Simulation summary

| crystal | symmetry | functional | result |
|---|---|---|---|
| hexagonal Ta₂Ni | P6₂22 | PBE | net moment 0.00 μB per atom |
| orthorhombic GdCrIr₄ | Cmmm | r2SCAN | largest atomic moment 7.04 μB; magnetisation 0.40 T; size of the spin polarisation at Fermi level 2 %; lead of parallel spins over the best other order -53 meV per magnetic atom |